r2SCAN+rVV10 run on EtOH adsorbed on hydroxylated monoclinic ZrO2(001), with 7.5 bridging OH per nm², coverage 0.93 per nm², intact (remark: not checked against measurements) finished: electronic adsorption energy ΔE_ads, exothermic negative = -1.15 eV